RbLi2InCl6 in R-3, (11-20) surface, 12.7 Å film
functional: HSE
EA: 3.48 eV

(100)-oriented Mg2RhZr surface in I4/mmm, 10.7 Å thin film
functional: r²SCAN
⟨dNN⟩: 2.767 Å
geometric slab thickness excluding atomic radii: 9.291 Å
minimum distance between any two atoms: 2.589 Å

Mg3Nb6O11 in P-3m1, oxygen-site bromine (next to 1 Mg and 3 Nb), 1 out of 22
functional: HSE
calculated largest gap near EF: 0.870 eV
calculated E_gap (HOMO-LUMO): 0.000 eV

BaBr2H in P2/m, barium-site strontium (10-fold site), 1 out of 8
functional: B3PW91
calculated largest gap near EF: 6.165 eV
calculated E_gap (HOMO-LUMO): 6.165 eV